slab model of the antipolar orthorhombic Pbca HfO2 (100) surface (free-standing, 6 cation layers), planes indexed in a 10.0 Å × 5.2 Å × 5.0 Å cell, peroxide-type O adatom coverage of 2 per 26 Å² cell on each face
functional: PBEsol on r2SCAN+rVV10 geometries
remark: not checked against measurements
γ_surf (mean of both faces, relative to the crystal and free O2 at 0 K): 2.0 J m-2
relative energy (references: bulk monoclinic P21/c and free O2, 0 K): 593.5 meV per cation
parent-crystal ΔE vs. bulk monoclinic (P21/c): 42.3 meV per cation
peroxide formation energy per added O, referenced to the clean slab and O2 (negative = exothermic): 0.055 eV
size of the vacuum-level shift from one face to the other: 1.18 eV

unsupported (001) thin film of β-phase (C2/m) Ga2O3 with a thickness of 6 cation layers, Miller indices referred to a 12.2 × 3.0 × 5.8 Å cell, 2×1 surface cell, 4 H2O adsorbed per 37 Å² cell on each surface
functional: r2SCAN on r2SCAN+rVV10 geometries
remark: the same calculation in r2SCAN+rVV10 missed its lab check
γ_surf (mean of both faces, relative to the crystal and free H2O at 0 K): -0.8 J m-2
total-energy change on adsorption per H2O added to the pristine slab (negative if stabilizing): -1.418 eV

t-ZrO2 (110) slab in vacuum (P42/nmc, 6 cation layers), clean surfaces, biaxial strain ε = -1.5%, indices of the 3.6 × 3.6 × 5.2 Å bulk cell
functional: PBEsol on r2SCAN+rVV10 geometries
remark: not checked against measurements; it may have no barrier to the lower form; only metastable
γ_surf (mean of both faces, relative to the equally strained crystal): 1.7 J m-2
ΔE vs. unstrained bulk m-phase (P21/c): 552.1 meV per cation
size of the vacuum-level shift from one face to the other: 0.01 eV

(10-10)-cut slab of B4 (wurtzite, P63mc) ZnO with 6 cationic layers and vacuum on both sides, equilibrium in-plane lattice, per-area values based on the as-cut area, adsorbate-free
functional: PBEsol on r2SCAN+rVV10 geometries
remark: not checked against measurements
γ_surf (mean of both faces): 1.0 J m-2
total energy minus that of bulk wurtzite (B4, P63mc): 172.0 meV per cation
size of the vacuum-level shift from one face to the other: 0.00 eV

WSi2, (2 1 -1) surface, C11b structure, unreconstructed, vicinal to (110), second lowest-energy edge termination in PBEsol at midway chemical potentials, whose least coordinated atom is Si with 5 neighbours, with 1 more Si atom per period than the crystal and its terraces would have
functional: RPBE on rescaled PBEsol geometries
remark: not checked against measurements
γ_surf (chemical potentials midway between the pure elements' limits): 2.2 J m-2

free-standing (010) slab of monoclinic (P21/c) Hf0.5Zr0.5O2 with 6 cation layers, Hf and Zr occupying alternate planes, relaxed in-plane cell vectors, as-cleaved areas used, adsorbate-free
functional: r2SCAN on r2SCAN+rVV10 geometries
remark: not checked against measurements
γ_surf (mean of both faces): 1.4 J m-2
E − E(bulk monoclinic P21/c): 394.9 meV per cation
size of the vacuum-level shift from one face to the other: 0.03 eV

orthorhombic platinum silicide(201) surface (space group Pnma), outer planes as cut: Si/Pt/PtSi/PtSi at depths of 0.0/0.3/0.6/1.7 Å, axes: 5.7 × 3.6 × 6.0 Å
functional: optB88-vdW//rev-vdW-DF2
remark: not checked against measurements
γ_surf: 1.6 J m-2

free-standing (01-11) film of 6 cation layers cut from hexagonal (P-3m1) La2O3, Miller indices referred to a 3.9 × 3.9 × 6.1 Å cell, 2×1 surface cell, 1 NH3 adsorbed per 55 Å² cell on each surface
functional: r2SCAN+rVV10
remark: not checked against measurements
γ_surf (mean of both faces, relative to the crystal and free NH3 at 0 K): 0.7 J m-2
energy relative to the bulk hexagonal (P-3m1) phase and free NH3 at 0 K: 193.3 meV per cation
total-energy change on adsorption per NH3 added to the pristine slab (negative if stabilizing): -0.864 eV

hexagonal cobalt(0001) surface (space group P63/mmc), without surface reconstruction
functional: r2SCAN+rVV10 on rescaled PBEsol geometries
remark: not checked against measurements
γ_surf: 2.5 J m-2
measured: Co (Fm-3m): mean surface energy = 1.95 J/m² (solid at melting point)

cubic PdAl(110) surface (space group P213), outer planes as cut: Pd/Pd/AlPd/Al at depths of 0.0/0.3/1.0/1.7 Å
functional: rev-vdW-DF2
remark: not checked against measurements
γ_surf (at mid-range chemical potentials): 2.1 J m-2
γ_surf (Al-poor limit): 1.9 J m-2
γ_surf (Al-rich limit): 2.3 J m-2

a free-standing (100) film of 6 cation layers cut from brookite (Pbca) TiO2, indexed on a 9.2 × 5.4 × 5.1 Å cell, with 1 × (O replaced by NH) on each face per 28 Å² cell
functional: r2SCAN on r2SCAN+rVV10 geometries
remark: not checked against measurements
γ_surf (mean of both faces, relative to the crystal and free NH3 and H2O at 0 K): 1.8 J m-2
energy of reaction of the bare film with NH3 to release H2O, per O replaced by NH (exothermic if negative): 1.196 eV

a free-standing (111) film of 3 cation layers cut from cubic (fluorite, Fm-3m) CeO2, bare
functional: r2SCAN+rVV10
remark: not checked against measurements
γ_surf (mean of both faces): 1.1 J m-2
energy relative to the bulk cubic (fluorite, Fm-3m) phase: 558.9 meV per cation
size of the vacuum-level shift from one face to the other: 0.01 eV

hexagonal palladium silicide(10-11) surface (space group P-62m), outer planes as cut: Pd/Pd/Pd/Si at depths of 0.0/0.3/0.8/1.0 Å
functional: optB88-vdW//rev-vdW-DF2
remark: not checked against measurements
γ_surf (at mid-range chemical potentials): 1.6 J m-2

(10-10)-cut slab of B4 (wurtzite, P63mc) GaN with 6 cationic layers and vacuum on both sides, (2×1) surface cell of 33 Å², 1 H2O adsorbed per side
functional: one-shot HSE06 on r2SCAN+rVV10 orbitals and geometries
remark: the same calculation in r2SCAN+rVV10 missed its lab check
γ_surf (mean of both faces, relative to the crystal and free H2O at 0 K): 0.7 J m-2
total-energy change on adsorption per H2O added to the pristine slab (negative if stabilizing): -2.352 eV

(11-20)-cut slab of B4 (wurtzite, P63mc) AlN with 10 cationic layers and vacuum on both sides, under -2% biaxial strain, clean surfaces
functional: LDA on r2SCAN+rVV10 geometries
remark: not checked against measurements
γ_surf (mean of both faces, relative to the equally strained crystal): 2.7 J m-2
energy relative to the bulk wurtzite (P63mc) phase without strain: 447.9 meV per cation
energy of the equally strained crystal that it was cut from relative to the bulk wurtzite (P63mc) phase without strain: 15.1 meV per cation
size of the vacuum-level shift from one face to the other: 0.00 eV

freestanding (001)-oriented film of θ-phase Al2O3 (C2/m, 6 cation layers thick), clean surfaces, biaxial strain ε = -2%, indices of the 11.8 × 2.9 × 5.6 Å bulk cell
functional: PBEsol on r2SCAN+rVV10 geometries
remark: not checked against measurements
γ_surf (mean of both faces, relative to the equally strained crystal): 2.0 J m-2
energy relative to the bulk α (corundum, R-3c) phase without strain: 474.8 meV per cation
energy of the equally strained crystal that it was cut from relative to the bulk α (corundum, R-3c) phase without strain: 128.4 meV per cation
size of the vacuum-level shift from one face to the other: 0.00 eV